Computed values

Cd$_4$HgSe$_2$Te$_3$ (R3m, no. 160), at 4 GPa by r2SCAN => volume 30 Å³ per atom
LaPdCuZn (R3m, no. 160) by r2SCAN => volume 20 Å³ per atom
Ba$_2$CdAuZn$_4$ (Pm, no. 6) by PET-MAD-S 1.6 (machine-learned potential) => volume 24 Å³ per atom
CaPtInSn (Cmc21), at 2 GPa by r2SCAN+SOC => volume 22 Å³ per atom
Ba$_4$Zn$_2$N$_2$AsP (Pm, no. 6) by PBEsol => volume 25 Å³ per atom
YPd$_5$Al$_2$ (I4/mmm, no. 139), at 5 GPa by r2SCAN => volume 15 Å³ per atom
Ba3RuSb2O6 (P-3m1) by PBEsol => volume 17 Å³ per atom
Ca$_2$CeIr (Cmcm, no. 63) by HSE06 => volume 32 Å³ per atom
Ti$_2$Nb$_3$CrN$_6$ (P3m1, no. 156) by r2SCAN => volume 10 Å³ per atom
W$_2$O$_5$ (C2/c, no. 15) by HSE06 => volume 12 Å³ per atom
MnFe$_2$PdCo$_2$ (P4mm, no. 99) by SevenNet-l3i5 (machine-learned potential) => volume 12 Å³ per atom
CuRhNi$_2$Al$_2$ (Amm2, no. 38) by r2SCAN => volume 12 Å³ per atom